{"formula": "zinc-blende AsGa", "case": "defect pair of a Se atom occupying an As lattice site and a missing Ga atom (Se_As–v_Ga), charge 0, spin 1, about Cs symmetry, nucleus: As with 4 Ga at 2.45 to 2.48 Å, 4.09 Å from the atom with the most spin, mean of 2 alike", "xc": "DD-PBE0 on HSE06 geometries", "remark": "the ground state is unsure; the isotropic part lacks core polarization", "isotropic part of the ⁷⁵As hyperfine interaction [MHz]": 10.8, "⁷⁵As anisotropic HFCC (A∥ − A_iso)/2 [MHz]": 8.14}